Formula	Space group	Method	Remark	Result
AlBaSiN3	P2_1	vdW-DF-cx	-	harmonic mean of the directional hole effective masses 0.948 m₀
ScAg2BO4	I-4	HSE06	doubtful	harmonic mean of the directional hole effective masses 1.790 m₀
LiFeSn2O6	R3	r²SCAN	not the ground state	harmonic mean of the directional hole effective masses 1.912 m₀; largest local spin magnetic moment μ_spin 4.061 μ_B
K2TlCsI4	P2/m	HISS	doubtful	harmonic mean of the directional hole effective masses 1.995 m₀
Rb2AgSb	Cmcm	PBEsol	doubtful	harmonic mean of the directional hole effective masses 2.315 m₀
LaHTeSe	Pm	r²SCAN	doubtful	harmonic mean of the directional hole effective masses 0.539 m₀
AgBSnO4	I-4	PBEsol	doubtful	harmonic mean of the directional hole effective masses 2.557 m₀
MgZrIrGa	F-43m	EV93	-	harmonic mean of the directional hole effective masses 0.562 m₀
W4Se3STe4	Pm	optB88-vdW	-	harmonic mean of the directional hole effective masses 0.874 m₀; energy of mixing ΔE_mix (reference states: WSTe and WSeTe, both in space group R3m) -0.126 meV atom⁻¹
GaAlZn2P2O2	Pc	PBEsol	-	harmonic mean of the directional hole effective masses 0.925 m₀; GH 41.61 GPa; E_Hill 109.3 GPa; highest zone-center phonon frequency of the computed cell 622.3 cm⁻¹; energy of mixing ΔE_mix (reference states: ZnGaPO and ZnAlPO, both in space group Pca21) 0.251 meV atom⁻¹; Poisson's ratio νH in the Hill approximation 0.314
Mg2RaTeS2	Immm	PBEsol	doubtful	harmonic mean of the directional hole effective masses 0.397 m₀
Al4Te3SeAt4	P1	r²SCAN+D3(BJ)	-	harmonic mean of the directional hole effective masses 0.583 m₀; highest zone-center phonon frequency of the computed cell 392.3 cm⁻¹; energy of mixing ΔE_mix (reference states: AlSeAt and AlTeAt, both in space group C2/m) 4.885 meV atom⁻¹
Sn2NaAgCl6	R3	PBEsol	-	harmonic mean of the directional hole effective masses 1.589 m₀; GH 2.55 GPa; E_Hill 7.31 GPa; C11 25.85 GPa; C12 22.12 GPa
CsNaCdTe2	I-4m2	SCAN+rVV10	-	harmonic mean of the directional hole effective masses 0.446 m₀
Cd2BeSe3	P3m1	HLE17	-	harmonic mean of the directional hole effective masses 0.472 m₀
AgLi2AsS4	I-42m	MS2	-	harmonic mean of the directional hole effective masses 1.338 m₀
PdSrO3	P6_322	r²SCAN	-	harmonic mean of the directional hole effective masses 2.646 m₀
Cs2Ag2HfSeS3	P1	PBEsol	doubtful	harmonic mean of the directional hole effective masses 0.859 m₀
ZnCdHgAsI3	Pm	r²SCAN+D3(BJ)	-	harmonic mean of the directional hole effective masses 0.399 m₀
PbGe3Sn2S2Se4	Amm2	r²SCAN	-	harmonic mean of the directional hole effective masses 0.130 m₀
SrGe2Cl6	C2/m	SOGGA	-	harmonic mean of the directional hole effective masses 2.607 m₀
RbBa2SbO	P4/mmm	r²SCAN	-	harmonic mean of the directional hole effective masses 0.269 m₀
Na6O2S	P-31m	r²SCAN	doubtful	harmonic mean of the directional hole effective masses 5.421 m₀
Co4P4Se3S	R3	r²SCAN	-	harmonic mean of the directional hole effective masses 0.440 m₀; highest zone-center phonon frequency of the computed cell 437.7 cm⁻¹; energy of mixing ΔE_mix (reference states: CoPSe and CoPS, both in space group P213) 10.70 meV atom⁻¹
NbTaSrBa3Se9	P3m1	r²SCAN	-	harmonic mean of the directional hole effective masses 0.630 m₀
As4SO3	P1	r²SCAN+D3(BJ)	-	harmonic mean of the directional hole effective masses 0.743 m₀; GH 13.91 GPa; E_Hill 35.17 GPa; highest zone-center phonon frequency of the computed cell 626.0 cm⁻¹; Poisson's ratio νH in the Hill approximation 0.265
Hg2CdMgTe4	P-42m	revTPSS	-	harmonic mean of the directional hole effective masses 0.128 m₀
CaNaP	P4/nmm	PBEsol+SOC	doubtful	harmonic mean of the directional hole effective masses 3.313 m₀
NaAsCO	R-3	r²SCAN	-	harmonic mean of the directional hole effective masses 2.635 m₀
Sr4As2HBr	R-3m	MS1	-	harmonic mean of the directional hole effective masses 0.911 m₀
TiAsPO6F2	P3m1	rVV10	doubtful	harmonic mean of the directional hole effective masses 2.043 m₀
Al3In3P2As4	P3m1	PBEsol	-	harmonic mean of the directional hole effective masses 0.144 m₀; GH 33.37 GPa; E_Hill 85.83 GPa; C11 116.9 GPa; C12 43.83 GPa